Relaxed structures from a DFT study of these cases:
- V on Si's site with added H near the interface of nitrided SiO2 on the polar faces of 4H-SiC
- V on Si's site near the interface of nitrided SiO2 on the polar faces of 4H-SiC

They can include metastable forms and reference structures, such as a clean host or a free molecule. Learned potentials proposed many of the starting structures, and made any amorphous part.

A periodic cell (C83H4N13O62Si121V, charge -1, net moment 1 μB), relaxed in r2SCAN:
284
Lattice="11.0972 0 0 -0.4268 11.089 0 -0.4669 -0.38 26.8402" pbc="T T T"
C 7.991 0.709 0.538
C 2.031 2.065 0.71
C 6.344 6.524 0.75
C 3.292 7.294 0.69
C 0.214 7.956 0.681
C 10.134 2.946 0.791
N 5.011 1.385 0.914
C 1.221 5.065 0.856
N 8.381 8.793 0.878
N 5.411 9.572 0.858
N 2.456 10.257 0.933
N 10.549 10.978 0.89
N 7.099 3.616 0.96
N 4.199 4.292 0.963
N 9.256 5.832 0.994
Si 9.735 1.142 1.307
Si 6.686 1.91 1.346
Si 5.033 7.86 1.281
Si 2 8.558 1.329
Si 10.052 9.296 1.294
Si 7.109 10.013 1.253
Si 1.582 0.33 1.36
Si 3.764 2.595 1.359
Si 0.769 3.34 1.423
Si 8.781 4.144 1.426
Si 5.847 4.785 1.431
Si 2.95 5.521 1.423
Si 8.054 7.084 1.4
Si 4.145 10.765 1.359
Si -0.153 6.258 1.461
C 1.584 0.385 3.243
C 9.69 1.142 3.206
C 6.717 1.864 3.231
C 5 7.78 3.192
C 1.999 8.504 3.222
C 10.132 9.247 3.203
C 7.136 10.036 3.177
C 4.149 10.741 3.242
C 3.72 2.599 3.25
C 0.751 3.342 3.285
C 8.835 4.097 3.288
C 5.862 4.838 3.293
C 2.889 5.571 3.285
C -0.114 6.296 3.306
C 7.986 7.065 3.27
Si 8.844 10.495 3.844
Si 6.285 0.149 3.873
Si 3.293 0.876 3.889
Si 0.307 1.611 3.883
Si 8.413 2.362 3.884
Si 5.435 3.098 3.892
Si 2.46 3.837 3.908
Si 10.551 4.571 3.915
Si 7.562 5.338 3.919
Si 4.589 6.071 3.904
Si 1.597 6.792 3.903
Si 9.696 7.546 3.902
Si 6.706 8.306 3.859
Si 3.717 9.013 3.862
Si 0.728 9.747 3.872
C 8.844 10.489 5.745
C 6.288 0.147 5.768
C 3.299 0.88 5.777
C 0.308 1.615 5.769
C 8.419 2.362 5.771
C 5.445 3.104 5.771
C 2.455 3.842 5.784
C 10.55 4.582 5.786
C 7.563 5.335 5.795
C 4.586 6.072 5.789
C 1.593 6.794 5.786
C 9.694 7.545 5.783
C 6.702 8.292 5.765
C 3.719 9.011 5.763
C 0.735 9.744 5.765
Si 1.59 0.378 6.406
Si 9.696 1.122 6.39
Si 6.715 1.87 6.412
Si 3.743 2.61 6.396
Si 0.736 3.35 6.394
Si 8.839 4.094 6.404
Si 5.859 4.833 6.42
Si 2.881 5.569 6.417
Si -0.122 6.313 6.409
Si 7.986 7.06 6.418
Si 5 7.793 6.419
Si 2.014 8.515 6.413
Si 10.125 9.265 6.408
Si 7.139 10.009 6.407
Si 4.155 10.739 6.405
C 1.596 0.377 8.29
C 9.692 1.121 8.258
C 6.713 1.874 8.297
C 3.757 2.618 8.256
C 0.73 3.36 8.256
C 8.833 4.101 8.274
C 5.856 4.834 8.304
C 2.883 5.567 8.295
C -0.127 6.321 8.285
C 7.988 7.057 8.307
C 4.999 7.788 8.309
C 2.011 8.507 8.295
C 10.127 9.266 8.29
C 7.14 10.005 8.298
C 4.161 10.736 8.287
Si 2.048 2.13 8.849
Si -0.126 -0.098 8.942
Si 7.994 0.643 8.938
Si 5.001 1.375 8.935
Si 10.102 2.848 8.865
Si 7.137 3.603 8.934
Si 1.165 5.103 8.896
Si 9.273 5.817 8.932
Si 6.28 6.558 8.947
Si 8.426 8.783 8.948
Si 2.462 10.22 8.937
Si 4.154 4.332 8.953
Si 3.292 7.286 8.961
Si 0.3 8.038 8.95
Si 5.434 9.508 8.954
C 2.095 2.26 10.646
C 10.092 2.851 10.716
C 10.9 -0.107 10.8
C 7.979 0.655 10.834
C 4.994 1.376 10.83
C 7.143 3.609 10.829
C 1.157 5.133 10.765
C 9.274 5.814 10.834
C 6.285 6.557 10.841
C 8.427 8.776 10.843
C 2.542 10.131 10.786
C 4.175 4.344 10.859
C 3.288 7.262 10.871
C 0.287 8.038 10.863
C 5.448 9.494 10.851
Si 0.739 3.356 11.165
V 1.701 0.462 11.394
Si 9.716 1.146 11.44
Si 6.692 1.882 11.439
Si 8.87 4.073 11.434
Si 7.994 7.059 11.441
Si 3.697 2.607 11.469
Si 5.873 4.837 11.476
Si 2.856 5.54 11.486
Si -0.119 6.305 11.483
Si 4.994 7.767 11.492
Si 1.998 8.506 11.493
Si 10.13 9.312 11.487
Si 7.14 10.01 11.456
Si 4.139 10.729 11.471
H 0.889 0.21 12.875
C 0.738 3.296 12.903
C 6.675 1.891 13.315
C 7.999 7.065 13.314
C 9.722 1.184 13.354
C 3.68 2.638 13.388
C 8.9 4.06 13.36
C 5.905 4.839 13.394
C 2.825 5.514 13.428
C -0.13 6.266 13.442
C 4.971 7.729 13.422
C 1.962 8.503 13.408
C 10.124 9.319 13.428
C 7.121 10.019 13.35
C 4.139 10.701 13.371
C 1.518 0.419 13.846
Si 8.397 2.366 13.927
Si 2.216 3.751 13.903
Si -0.375 4.405 13.893
Si 7.656 5.335 13.925
Si 6.254 0.16 13.952
Si 3.311 0.891 13.962
Si 0.315 1.892 14.039
Si 5.415 3.137 13.993
Si 9.674 7.587 13.973
Si 6.7 8.275 13.976
Si 3.687 8.985 13.956
Si 8.811 10.564 13.963
Si 4.554 5.969 14.053
Si 1.565 6.729 14.087
Si 0.708 9.703 14.217
C 0.718 3.392 15.233
H 6.716 8.268 15.459
O 3.672 0.982 15.611
O 8.391 2.204 15.575
O 7.928 5.443 15.55
O 3.492 8.896 15.588
O 8.572 10.746 15.607
N 6.319 0.41 15.701
O 4.554 5.685 15.702
N 9.514 7.745 15.699
N 5.399 3.111 15.761
N 1.622 6.739 15.886
N 0.751 9.35 15.937
Si 7.934 0.763 16.198
Si 5.071 1.467 16.284
H 0.696 3.406 16.321
Si 2.159 8.36 16.34
Si 8.969 6.295 16.446
Si 5.006 4.492 16.729
O 10.325 5.406 16.745
Si -0.623 8.709 16.766
Si 0.598 6.198 17.198
O 6.1 5.164 17.74
O 7.933 0.871 17.784
O 3.9 3.92 17.823
O 8.204 6.762 17.767
O 0.017 7.612 17.791
O 4.927 1.516 17.91
O 2.636 8.303 17.865
O 9.734 9.626 17.881
Si 6.856 6.343 18.535
O 1.157 5.596 18.628
Si 3.99 2.573 18.732
O 5.936 7.67 18.706
O 0.266 0.618 18.827
O 2.515 1.944 18.932
Si 9.992 10.445 19.24
Si 7.616 0.384 19.276
O 6.024 10.336 19.329
O 2.048 10.366 19.326
Si 2.473 8.806 19.374
Si 1.723 0.698 19.538
O 8.993 -0.238 19.814
Si 5.53 8.836 19.755
O 7.419 5.813 19.951
Si 0.676 6.342 20.027
O 3.944 8.785 20.039
O 7.388 1.728 20.144
O 10.134 6.197 20.126
O 1.435 7.799 20.122
O 4.593 2.796 20.212
O -0.392 9.79 20.583
Si 8.791 5.515 20.756
O 8.906 3.886 20.869
O 1.445 0.831 21.146
O 6.239 8.446 21.149
Si 7.894 2.705 21.342
O 1.179 5.615 21.396
Si 5.102 2.61 21.729
Si 0.212 10.67 21.828
O 6.52 3.383 21.898
O 5.42 1.069 22.148
O 8.571 6.134 22.224
O 7.61 10.414 22.172
O 8.625 1.836 22.502
Si 6.611 9.201 22.511
O 3.961 3.116 22.741
O 10.534 0.08 22.764
O 1.255 9.901 22.805
Si 8.974 0.334 23.003
Si 1.282 5.774 22.995
O 5.312 9.81 23.249
O 2.336 6.918 23.432
Si 5.279 0.238 23.53
Si 7.727 6.602 23.497
O 7.33 8.155 23.465
O 1.819 4.373 23.57
O 6.397 5.693 23.661
O -0.109 6.132 23.726
O 3.72 0.22 23.873
Si 3.178 3.657 24.037
Si 2.034 10.354 24.16
O 8.633 0.015 24.572
O 4.585 7.311 24.661
O 6.148 0.871 24.763
O 4.202 4.672 24.771
Si 5.293 5.858 24.82
O 8.631 6.528 24.814
Si 2.989 7.517 24.777
O 2.572 9.052 24.925
O 1.503 0.128 25.124
O 2.652 2.523 25.062
Si 10.125 6.052 25.095
O -0.051 2.158 25.2
O 8.274 2.371 25.339
O 9.989 4.468 25.45
Si 7.606 0.869 25.511
Si 1.424 1.65 25.681
Si 9.739 2.912 25.817
O 2.538 6.697 26.11
O -0.284 7.152 26.108
O 6.126 5.876 26.196
H 0.802 4.691 26.606

A periodic cell (C83H4N13O62Si121V), relaxed in r2SCAN:
284
Lattice="11.0972 0 0 -0.4268 11.089 0 -0.4669 -0.38 26.8402" pbc="T T T"
C 7.984 0.704 0.541
C 2.025 2.062 0.712
C 3.285 7.291 0.693
C 0.207 7.952 0.685
C 10.128 2.943 0.794
C 6.34 6.519 0.754
N 5.004 1.38 0.92
C 1.214 5.061 0.861
N 8.373 8.789 0.884
N 5.404 9.568 0.863
N 2.449 10.252 0.939
N 10.542 10.974 0.894
N 7.093 3.611 0.968
N 4.192 4.287 0.97
N 9.249 5.828 1.004
Si 9.727 1.138 1.304
Si 6.679 1.905 1.346
Si 5.026 7.856 1.278
Si 1.993 8.553 1.33
Si 10.045 9.291 1.292
Si 7.102 10.01 1.251
Si 1.575 0.327 1.357
Si 3.756 2.591 1.359
Si 0.762 3.335 1.422
Si 8.775 4.139 1.427
Si 5.84 4.78 1.433
Si 2.943 5.518 1.424
Si 8.048 7.079 1.402
Si 4.138 10.76 1.357
Si -0.159 6.253 1.463
C 1.577 0.38 3.246
C 9.682 1.137 3.209
C 6.708 1.86 3.238
C 4.993 7.775 3.196
C 1.992 8.499 3.227
C 10.124 9.241 3.207
C 7.128 10.031 3.181
C 4.142 10.736 3.245
C 3.712 2.594 3.255
C 0.745 3.337 3.288
C 8.829 4.092 3.294
C 5.854 4.831 3.3
C 2.882 5.566 3.292
C -0.12 6.29 3.314
C 7.979 7.06 3.277
Si 8.836 10.489 3.841
Si 6.277 0.143 3.873
Si 3.287 0.872 3.885
Si 0.299 1.608 3.878
Si 8.405 2.357 3.883
Si 5.426 3.092 3.895
Si 2.453 3.832 3.91
Si 10.545 4.564 3.918
Si 7.555 5.332 3.919
Si 4.582 6.066 3.904
Si 1.59 6.788 3.905
Si 9.689 7.541 3.902
Si 6.698 8.3 3.858
Si 3.71 9.008 3.86
Si 0.721 9.74 3.868
C 8.835 10.483 5.749
C 6.279 0.141 5.775
C 3.292 0.876 5.779
C 0.299 1.61 5.77
C 8.409 2.356 5.776
C 5.432 3.097 5.785
C 2.447 3.837 5.794
C 10.546 4.572 5.796
C 7.556 5.328 5.801
C 4.579 6.066 5.793
C 1.587 6.792 5.795
C 9.687 7.538 5.789
C 6.694 8.285 5.769
C 3.711 9.006 5.769
C 0.726 9.737 5.766
Si 1.581 0.373 6.383
Si 9.686 1.116 6.38
Si 6.706 1.863 6.411
Si 3.728 2.603 6.405
Si 0.734 3.339 6.401
Si 8.831 4.088 6.402
Si 5.851 4.827 6.42
Si 2.875 5.565 6.415
Si -0.129 6.306 6.407
Si 7.978 7.053 6.417
Si 4.994 7.787 6.417
Si 2.008 8.514 6.414
Si 10.116 9.259 6.403
Si 7.129 10.001 6.403
Si 4.145 10.733 6.4
C 1.585 0.372 8.268
C 9.684 1.115 8.259
C 6.707 1.867 8.303
C 3.736 2.606 8.284
C 0.731 3.342 8.281
C 8.825 4.094 8.276
C 5.846 4.825 8.311
C 2.876 5.565 8.296
C -0.134 6.311 8.283
C 7.98 7.05 8.311
C 4.992 7.781 8.311
C 2.006 8.513 8.314
C 10.118 9.262 8.298
C 7.129 9.998 8.301
C 4.148 10.733 8.297
Si -0.126 -0.097 8.899
Si 7.986 0.633 8.931
Si 4.998 1.371 8.935
Si 2.034 2.092 8.878
Si 10.091 2.845 8.861
Si 7.13 3.597 8.935
Si 1.161 5.098 8.893
Si 9.266 5.81 8.932
Si 6.272 6.551 8.947
Si 0.291 8.023 8.949
Si 8.414 8.775 8.948
Si 5.423 9.498 8.946
Si 2.441 10.239 8.92
Si 4.142 4.328 8.952
Si 3.287 7.282 8.964
C 2.051 2.096 10.722
C 10.085 2.847 10.713
C -0.177 -0.09 10.786
C 7.984 0.638 10.833
C 4.996 1.372 10.836
C 7.138 3.601 10.832
C 1.161 5.108 10.756
C 9.269 5.805 10.836
C 6.275 6.548 10.844
C 8.422 8.779 10.843
C 2.487 10.197 10.819
C 4.148 4.327 10.864
C 3.276 7.27 10.871
C 0.277 8.006 10.852
C 5.421 9.486 10.852
Si 0.734 3.333 11.154
Si 9.695 1.169 11.443
Si 6.7 1.881 11.45
Si 8.863 4.073 11.441
Si 7.99 7.052 11.446
Si 3.7 2.596 11.475
Si 5.865 4.825 11.485
Si 2.843 5.541 11.496
Si -0.124 6.277 11.492
Si 4.981 7.751 11.501
Si 1.966 8.504 11.517
Si 10.149 9.288 11.509
Si 7.131 9.997 11.465
Si 4.167 10.739 11.48
V 1.574 0.314 11.573
H 0.751 9.911 12.165
C 0.742 3.321 12.883
C 9.727 1.171 13.342
C 6.686 1.885 13.32
C 7.995 7.053 13.314
C 3.692 2.608 13.39
C 8.903 4.051 13.361
C 5.905 4.831 13.4
C 2.828 5.496 13.436
C 4.972 7.722 13.426
C 1.984 8.458 13.408
C 10.084 9.301 13.425
C 7.109 10.011 13.354
C 4.135 10.713 13.374
C -0.127 6.254 13.451
C 1.593 0.432 13.647
Si 0.353 1.848 13.933
Si 8.409 2.362 13.935
Si 2.217 3.736 13.9
Si -0.373 4.39 13.903
Si 7.661 5.328 13.936
Si 6.26 0.161 13.964
Si 5.428 3.131 14.002
Si 9.667 7.575 13.981
Si 6.701 8.262 13.983
Si 3.687 8.974 13.956
Si 8.802 10.549 13.963
Si 3.347 0.896 14.062
Si 4.554 5.962 14.063
Si 1.572 6.718 14.104
Si 0.715 9.729 14.085
C 0.728 3.328 15.205
H 6.713 8.26 15.465
O 8.403 2.199 15.575
O 7.95 5.438 15.553
O 3.493 8.938 15.582
O 8.567 10.745 15.599
N 6.321 0.415 15.708
O 3.67 0.979 15.679
O 4.558 5.684 15.706
N 9.504 7.753 15.695
N 5.397 3.113 15.765
N 0.736 9.392 15.848
N 1.638 6.77 15.884
Si 7.941 0.762 16.21
Si 5.093 1.478 16.323
H 0.706 3.299 16.294
Si 2.137 8.418 16.315
Si 8.99 6.297 16.451
Si 5.015 4.501 16.743
O 10.361 5.42 16.721
Si -0.619 8.75 16.725
Si 0.615 6.234 17.198
O 6.119 5.171 17.735
O 7.933 0.882 17.789
O 3.91 3.93 17.831
O 8.234 6.747 17.777
O 0.027 7.657 17.754
O 2.603 8.384 17.842
O 9.751 9.665 17.849
O 4.951 1.538 17.941
Si 6.877 6.345 18.543
O 1.165 5.634 18.626
O 5.968 7.679 18.694
O 0.294 0.632 18.819
Si 4.006 2.597 18.763
O 2.533 1.969 18.96
Si 10.014 10.462 19.226
Si 7.629 0.391 19.29
O 6.04 10.342 19.331
Si 2.479 8.835 19.372
O 2.083 10.403 19.373
Si 1.734 0.723 19.563
Si 5.547 8.837 19.748
O 9.015 -0.227 19.805
O 7.429 5.811 19.958
Si 0.685 6.364 20.037
O 3.959 8.771 20.009
O 10.143 6.213 20.129
O 1.442 7.822 20.113
O 7.406 1.737 20.153
O 4.617 2.834 20.231
O -0.375 9.799 20.565
Si 8.805 5.522 20.765
O 8.925 3.894 20.878
O 6.245 8.444 21.146
O 1.425 0.855 21.164
Si 7.916 2.712 21.355
O 1.191 5.635 21.399
Si 5.123 2.625 21.749
Si 0.213 10.669 21.828
O 6.545 3.387 21.92
O 5.425 1.077 22.149
O 8.576 6.144 22.23
O 7.596 10.428 22.165
O 8.651 1.838 22.509
Si 6.607 9.206 22.507
O 10.529 0.048 22.771
O 3.98 3.126 22.761
O 1.263 9.902 22.797
Si 8.974 0.329 23.005
Si 1.29 5.779 23.001
O 5.303 9.81 23.24
O 2.346 6.921 23.441
Si 5.276 0.238 23.526
Si 7.727 6.614 23.499
O 7.333 8.168 23.465
O 1.825 4.375 23.569
O 6.394 5.708 23.665
O -0.102 6.133 23.732
O 3.717 0.226 23.872
Si 3.182 3.664 24.047
Si 2.034 10.357 24.157
O 8.628 0.011 24.573
O 4.587 7.321 24.694
O 6.142 0.866 24.767
O 4.199 4.683 24.788
Si 5.295 5.865 24.829
O 8.631 6.535 24.817
Si 2.989 7.524 24.787
O 2.569 9.058 24.932
O 1.501 0.131 25.122
O 2.651 2.531 25.073
Si 10.123 6.053 25.093
O -0.055 2.16 25.203
O 8.267 2.369 25.344
Si 7.6 0.865 25.507
O 9.981 4.47 25.456
Si 1.421 1.652 25.678
Si 9.732 2.912 25.815
O 2.524 6.701 26.117
O -0.287 7.147 26.116
O 6.133 5.868 26.205
H 0.793 4.688 26.611

A periodic cell (C83H4N13O62Si121V), relaxed in r2SCAN:
284
Lattice="11.0972 0 0 -0.4268 11.089 0 -0.4669 -0.38 26.8402" pbc="T T T"
C 7.987 0.7 0.541
C 2.026 2.057 0.713
C 3.287 7.286 0.691
C 0.209 7.946 0.683
C 10.13 2.938 0.794
C 6.342 6.514 0.753
N 5.006 1.375 0.919
C 1.216 5.056 0.86
N 8.376 8.783 0.883
N 5.407 9.563 0.862
N 2.451 10.247 0.938
N 10.544 10.968 0.894
N 7.095 3.606 0.968
N 4.194 4.282 0.969
N 9.25 5.822 1.003
Si 7.105 10.005 1.25
Si 9.73 1.133 1.304
Si 6.682 1.9 1.347
Si 5.029 7.85 1.277
Si 1.995 8.548 1.328
Si 10.047 9.286 1.292
Si 1.577 0.322 1.357
Si 3.759 2.586 1.358
Si 0.764 3.33 1.422
Si 8.777 4.134 1.428
Si 5.843 4.775 1.433
Si 2.946 5.512 1.422
Si 8.05 7.074 1.401
Si 4.14 10.755 1.357
Si -0.158 6.247 1.462
C 1.579 0.376 3.245
C 9.684 1.131 3.209
C 6.712 1.854 3.238
C 4.995 7.77 3.194
C 1.994 8.493 3.225
C 10.126 9.236 3.206
C 7.131 10.026 3.18
C 4.144 10.73 3.244
C 3.715 2.589 3.255
C 0.747 3.332 3.289
C 8.832 4.086 3.295
C 5.857 4.826 3.299
C 2.884 5.56 3.289
C -0.119 6.285 3.312
C 7.981 7.054 3.276
Si 8.839 10.484 3.841
Si 6.28 0.138 3.872
Si 3.289 0.867 3.885
Si 0.3 1.602 3.878
Si 8.408 2.35 3.886
Si 5.429 3.087 3.894
Si 2.455 3.826 3.908
Si 10.547 4.559 3.917
Si 7.558 5.326 3.919
Si 4.584 6.06 3.902
Si 1.592 6.781 3.901
Si 9.691 7.536 3.901
Si 6.701 8.295 3.856
Si 3.712 9.003 3.857
Si 0.723 9.735 3.867
C 8.839 10.477 5.75
C 6.282 0.136 5.772
C 3.293 0.87 5.779
C 0.3 1.605 5.77
C 8.414 2.349 5.78
C 5.436 3.091 5.784
C 2.45 3.83 5.792
C 10.548 4.567 5.797
C 7.558 5.322 5.801
C 4.581 6.06 5.791
C 1.588 6.782 5.788
C 9.689 7.534 5.789
C 6.697 8.28 5.767
C 3.713 9 5.765
C 0.728 9.732 5.765
Si 1.583 0.368 6.385
Si 9.692 1.108 6.388
Si 6.71 1.856 6.412
Si 3.732 2.597 6.402
Si 0.735 3.334 6.399
Si 8.834 4.082 6.404
Si 5.853 4.821 6.419
Si 2.877 5.559 6.412
Si -0.127 6.3 6.406
Si 7.98 7.048 6.415
Si 4.996 7.782 6.413
Si 2.008 8.504 6.405
Si 10.119 9.255 6.404
Si 7.132 9.996 6.402
Si 4.149 10.727 6.399
C 1.587 0.367 8.268
C 9.692 1.104 8.271
C 6.709 1.86 8.305
C 3.741 2.602 8.282
C 0.734 3.338 8.28
C 8.828 4.087 8.278
C 5.849 4.82 8.31
C 2.879 5.558 8.295
C -0.133 6.306 8.285
C 7.982 7.044 8.31
C 4.994 7.777 8.308
C 2.005 8.498 8.295
C 10.121 9.257 8.3
C 7.132 9.993 8.3
C 4.151 10.727 8.29
Si -0.115 -0.11 8.925
Si 7.99 0.627 8.935
Si 5 1.362 8.936
Si 2.039 2.089 8.863
Si 10.094 2.837 8.865
Si 7.132 3.591 8.936
Si 1.163 5.094 8.891
Si 9.267 5.804 8.932
Si 6.273 6.546 8.945
Si 0.295 8.021 8.944
Si 8.415 8.771 8.943
Si 5.424 9.495 8.943
Si 2.439 10.223 8.911
Si 4.146 4.324 8.95
Si 3.287 7.278 8.951
C 2.077 2.144 10.715
C 10.086 2.84 10.717
C -0.156 -0.131 10.822
C 7.99 0.634 10.835
C 4.997 1.362 10.839
C 7.137 3.597 10.833
C 1.161 5.112 10.757
C 9.269 5.803 10.836
C 6.274 6.544 10.843
C 8.413 8.77 10.842
C 5.428 9.483 10.849
C 2.466 10.191 10.781
C 4.153 4.33 10.866
C 3.28 7.265 10.862
C 0.283 8.017 10.856
Si 0.723 3.349 11.168
Si 8.862 4.069 11.443
Si 7.985 7.045 11.445
V 1.574 0.466 11.549
Si 9.707 1.153 11.454
Si 6.701 1.874 11.451
Si 3.727 2.605 11.487
Si 5.867 4.825 11.485
Si 2.844 5.541 11.495
Si -0.125 6.284 11.491
Si 4.985 7.753 11.497
Si 1.989 8.498 11.486
Si 10.116 9.264 11.491
Si 7.126 9.998 11.464
Si 4.146 10.716 11.467
H 2.109 10.809 12.449
C 0.728 3.316 12.897
C 9.709 1.183 13.345
C 6.675 1.889 13.322
C 7.991 7.062 13.313
C 3.676 2.608 13.406
C 8.893 4.059 13.364
C 5.896 4.835 13.4
C 2.817 5.513 13.432
C -0.136 6.266 13.442
C 4.961 7.728 13.422
C 1.955 8.511 13.385
C 10.11 9.317 13.407
C 7.106 10.014 13.354
C 4.12 10.72 13.383
C 1.532 0.463 13.747
Si 8.397 2.367 13.937
Si 2.199 3.75 13.911
Si -0.383 4.406 13.907
Si 7.652 5.336 13.936
Si 3.675 8.986 13.95
Si 6.251 0.166 13.966
Si 0.325 1.863 13.983
Si 5.419 3.133 14.007
Si 9.668 7.589 13.974
Si 6.691 8.268 13.982
Si 8.802 10.561 13.957
Si 3.315 0.895 14.106
Si 4.545 5.969 14.062
Si 1.556 6.741 14.091
Si 0.701 9.759 14.149
C 0.705 3.381 15.219
H 6.702 8.261 15.463
O 8.4 2.2 15.579
O 7.934 5.452 15.553
O 3.477 8.926 15.575
O 8.574 10.743 15.597
N 6.325 0.417 15.711
O 3.681 0.991 15.713
O 4.546 5.686 15.704
N 9.498 7.768 15.69
N 5.405 3.12 15.769
N 1.619 6.776 15.875
N 0.73 9.395 15.88
Si 7.947 0.76 16.209
Si 5.108 1.487 16.336
H 0.684 3.382 16.308
Si 2.132 8.409 16.325
Si 8.972 6.314 16.448
Si 5.011 4.506 16.744
O 10.336 5.434 16.727
Si -0.633 8.752 16.741
Si 0.599 6.234 17.195
O 6.114 5.182 17.734
O 7.94 0.873 17.789
O 3.91 3.932 17.833
O 8.215 6.777 17.77
O 0.018 7.657 17.761
O 2.61 8.364 17.847
O 9.738 9.668 17.861
O 4.976 1.552 17.954
Si 6.867 6.356 18.542
O 1.157 5.632 18.619
O 5.949 7.683 18.702
O 0.286 0.639 18.825
Si 4.01 2.599 18.766
O 2.54 1.961 18.951
Si 10.007 10.469 19.235
Si 7.626 0.393 19.291
O 6.035 10.345 19.335
Si 2.474 8.831 19.373
O 2.068 10.395 19.352
Si 1.734 0.721 19.556
O 9.009 -0.222 19.817
Si 5.538 8.844 19.756
O 7.429 5.816 19.951
Si 0.682 6.36 20.033
O 3.95 8.783 20.021
O 7.4 1.743 20.148
O 10.14 6.212 20.125
O 1.437 7.818 20.113
O 4.609 2.839 20.239
O -0.377 9.802 20.57
Si 8.801 5.523 20.761
O 8.921 3.895 20.874
O 1.437 0.85 21.16
O 6.239 8.447 21.15
Si 7.913 2.713 21.352
O 1.189 5.63 21.395
Si 5.122 2.625 21.752
Si 0.216 10.673 21.829
O 6.544 3.388 21.921
O 5.429 1.077 22.15
O 8.572 6.144 22.226
O 7.602 10.422 22.17
O 8.647 1.837 22.505
Si 6.609 9.205 22.512
O 10.534 0.06 22.77
O 3.981 3.121 22.767
O 1.264 9.902 22.798
Si 8.977 0.33 23.004
Si 1.29 5.776 22.997
O 5.307 9.811 23.246
O 2.345 6.918 23.438
Si 5.277 0.239 23.529
Si 7.726 6.609 23.499
O 7.331 8.163 23.468
O 1.825 4.371 23.566
O 6.393 5.703 23.664
O -0.103 6.129 23.728
O 3.718 0.225 23.872
Si 3.181 3.662 24.05
Si 2.036 10.355 24.157
O 8.632 0.012 24.573
O 4.588 7.317 24.691
O 6.143 0.867 24.769
O 4.197 4.681 24.791
Si 5.295 5.862 24.829
O 8.632 6.528 24.815
Si 2.99 7.52 24.784
O 2.572 9.055 24.929
O 1.503 0.127 25.124
O 2.649 2.53 25.076
Si 10.125 6.049 25.091
O -0.055 2.155 25.204
O 8.268 2.369 25.345
Si 7.602 0.864 25.508
O 9.985 4.466 25.456
Si 1.421 1.648 25.679
Si 9.734 2.909 25.816
O 2.525 6.698 26.114
O -0.287 7.143 26.113
O 6.135 5.865 26.204
H 0.794 4.682 26.61
